Simulation summary

YAG (YAG), Ce substituting for Y (Ce_{Y}) / r²SCAN with HSE06 band edges (remark: less sure for a partly filled d or f shell; the carriers may be the host's own; a charge may not be stable; the host's gap may be too narrow; not checked against measurements) / ε(0/−) − Ev: 6.08 eV / Ec − ε(0/−): 0.17 eV
bilayer of GaSe-type GaInS2 (S-In-Ga-S from the bottom) on HfSe2 in AbC BccB stacking, site letters run upward, cations lowercase and anions uppercase, layers constrained to equal in-plane lattice constants / optB86b-vdW (remark: not checked against measurements; sensitive to the choice of valence shells) / energy relative to AbC AbbA stacking: 15.15 meV per unit cell / vertical distance between the nearest atomic planes of adjacent layers: 3.105 Å
solution-phase reaction H2O2 + Ge(GeH3)3(OGeH3) → H2O + Ge(GeH3)2(OGeH3)2 (solvent: water), 1 mol dm⁻³ in pure water, undissociated forms, no explicit solvent / LC-ωPBE-D3(BJ)/SMD//B3LYP-D4 (remark: checked against only a few measurements) / ΔG at 25 °C: -363.3 kJ mol⁻¹
4H-silicon carbide, Mg–Si complex (Mg_{Si}–Si_{C}), 4H polytype, charge +3, spin 1/2, on the quasi-cubic site of C and the quasi-cubic site of Si, about Cs symmetry, nucleus: Si with 3 C at 1.86 to 1.89 Å, 3.25 Å from the atom with the most spin / PBEsol on HSE06 geometries (remark: the isotropic part lacks core polarization) / ²⁹Si a_iso: 13.5 MHz / anisotropic ²⁹Si hyperfine constant b (A∥ = a + 2b): 2.88 MHz
α-aluminum oxide (space group R-3c), Ge–Y complex (Ge_{Al}–Y_{Al}), charge state 0, total spin 1/2, approximate point group C3 / DD-PBE0 on HSE06 geometries (remark: this charge is never the stable one) / summed spin population Σρ(Al): 0.02 electrons / summed spin population Σρ(Ge): 0.40 electrons / summed spin population Σρ(O): 0.59 electrons / summed spin population Σρ(Y): 0.00 electrons
a regular Hf-O bond near the interface of HfO2 on GaN(0001), 1.4 Å into the amorphous HfO2 from interface 1, the Ga face, (0001), of GaN against HfO2, total charge 0, reaction: among the atoms of Hf-O + H2, a step that breaks H-H and forms O-H, Hf-H and Hf-H / HSE06 (remark: one path at one site in one model; a more direct path may be much lower; not checked against measurements) / Ea,fwd: 0.93 eV / activation energy for the reverse reaction, Ea,r: 1.06 eV
AlN glass, reaction Al-N + CH3OH → Al-OCH3 + H-N of one molecule with one Al-N bond, at one 1.9 Å bond picked for a low transition state, with the attacked Al bonded to 4 N, and the leaving N to 5 Al at angles of 85°, 96°, 104° and 133° to the bond / PBE0-D3(BJ) on r²SCAN+rVV10 geometries (remark: barely checked against measurements; a learned potential made the glass; other bonds change too; probably about 0.2 eV too low, to judge by coupled cluster on molecules; the search is unsure in glasses with a metal; includes the molecule's move from another atom, where it may react more easily; next to no barrier is left with zero-point energy; the attacked bond doesn't fully break) / energy barrier relative to the most stable pre-reaction complex at the bond: 0.02 eV
diamond cubic silicon, interstitial Ta atom (Ta_{i}), q = +2, 3 unpaired spins, without phonon-carrier scattering / r²SCAN + T-matrix and Boltzmann transport (remark: this method missed its lab check on dopants that give free carriers; leaves out scattering by the defect's spin or reorientation; rough, as it's largely extrapolated to long waves) / phononic thermal conductivity at room temperature with 1 × 10²¹ defects per cubic centimetre: 13.8 W m⁻¹ K⁻¹
amorphous InGaZnO4 (cooled at 3 K/ps), O atom (bonded to 2 In and 1 Zn; 3.46 Å from the defect) at an O vacancy holding one H (charge -1; as H on metal; the missing O was bonded to 2 In and 2 Zn; nearest metals In at 1.7 Å, Zn at 1.9 Å, In at 2.1 Å, Zn at 2.4 Å and Ga at 3.4 Å) / HSE06 on r²SCAN geometries (remark: such values missed their lab check; a learned potential made the glass; it may ionize in a larger cell; metals trap two of the electrons, and in HSE06 such forms are almost never as stable as charge +1) / ¹⁷O C_Q: 5.98 MHz
NH2- and NH-bearing amorphous Si3N4 in reconstructed form, with HF added at 6.9 per nm², recoil ejection of SiF2(NH2)(NH3) from the surface, kick along the outward normal to the group fragment of 1 Si, 2 F, 2 N and 5 H as a whole, which has 1 Si-N bond to the surface and whose Si lies 1.24 Å below the highest atom, 1.16 nm² cell at 0 K, one trajectory after a recoil of 7.98 eV, the departing fragment being the kicked atoms with any ligands that hung on them, less any that have broken away / r²SCAN molecular dynamics (remark: may be off, as the trajectory didn't conserve energy well; a learned potential made the glass) / peak restoring force F_max on the ejecting fragment: 4.34 eV/Å / upward displacement of the departing fragment at the peak retarding force: 0.66 Å
clean monoclinic HfO2(001) surface, surface O atom (bonded to 2 Hf, and to Si of the adsorbate; 0.1 Å above the adsorbate-free surface's top heavy atom) beside reacted SiHMe3 (split into C3H9Si (on Hf and O) and H (on Hf)), adsorbate coverage of 0.95 per nm² / PBEsol ΔSCF on r²SCAN+rVV10 geometries (remark: its lab check passed, but had no case like this; the surface is metastable, as it has a lower form; other products may be lower) / binding energy Eb of the oxygen 1s level with respect to the vacuum level of the surface without adsorbates (calibrated to one measured line): 537.02 eV / O 1s chemical shift referenced to the substrate's own O 1s line: 0.84 eV
In-Ga-Zn oxide (amorphous, 4:2:3 metal atomic ratio), In atom (neighbours O at 2.02, 2.06, 2.14, 2.15 and 2.25 Å; nearest metal In at 3.26 Å; 4.81 Å from the defect) at an O vacancy with one H 3.5 Å away (charge 0; as H on metal; the missing O was bonded to 1 In, 1 Ga and 2 Zn; the metals nearest to the vacant site are In at 1.7 Å, In at 2.2 Å, In at 2.3 Å, Zn at 2.9 Å and Ga at 3.4 Å) / r2SCAN (remark: a learned potential made the glass; this form is never the stable one in HSE06) / s-projected atomic spin population (PAW sphere): 0.003 electrons / np↑ − np↓ within the atomic PAW sphere: 0.002 electrons / d-orbital spin population in the atom's PAW sphere: 0.001 electrons
loss of one H atom from adsorbed CH3OH to the Ir(111) surface, leaving CH2OH* and H*, at a CO precoverage of 3.9 per nm², supercell area of 1.03 nm² / rev-vdW-DF2 / C-H bond length in the transition state (breaking bond): 1.47 Å / TS imaginary mode frequency with a frozen slab (absolute value): 793 cm-1 / q_Bader(ads) at the TS: 0.12 e / ZPVE correction to the forward barrier height: -0.15 eV
p(2×2)-O on Ru(0001) at a quarter monolayer in hcp hollows, band of the Mo-O stretch of O bonded to Mo (one mode per cell) at the reacting site after the step MoO2Cl2 → MoO2Cl* + Cl*, 1.0 nm² surface cell / PBEsol (remark: not checked against measurements; the product may have lower forms) / IR intensity per cell from the dynamic dipole normal to the surface: 100 km/mol
aqueous cleavage of the Si-O bond of Si-OH at a corner of the cage Si4O6, whose other corners bear H (a cluster model of SiO2) by water (helped by H3PO4), associative pathway, 3 additional explicit waters, etchant concentration 1 mol/L / ωB97M-V/SMD//B3LYP-D4 (remark: this method missed its lab check; in ωB97M-V/SMD it lies below a neighboring minimum, so is no barrier from that side) / ΔG(TS3, 2 H transfers) vs. separated reactants at 25 °C: 51.4 kJ mol⁻¹
wurtzite GaN (space group P63mc), Be on Ga's site next to a vacancy of Ga, charge -2, spin 1, about C1 symmetry, nucleus: Ga with 4 N at 1.93 to 1.97 Å, 1.93 Å from the atom with the most spin / DD-PBE0 on HSE06 geometries (remark: the isotropic part lacks core polarization) / Fermi contact term for ⁶⁹Ga: -55.8 MHz / ⁶⁹Ga anisotropic hyperfine parameter b (A∥ = a + 2b): 2.06 MHz